Simulation summary

Within r²SCAN, a Zn atom (bonded to 4 O; 2.76 Å from the defect) at interstitial H (charge +1; as a hydroxyl; nearest metals Zn at 2.3 Å, In at 2.5 Å, Zn at 2.6 Å, Ga at 2.6 Å and Zn at 2.8 Å) in amorphous InGaZnO4 (remark: not checked against measurements; a learned potential made the glass; without the cell's charged background, about 0.2 eV higher per unit of positive charge; with the core hole its sign may differ) is found to have an initial-state chemical shift of the Zn 1s binding energy from its mean in the defect-free film of 0.36 eV and a Zn 1s binding energy shift in the initial-state approximation, relative to the same atom without the defect of 0.05 eV.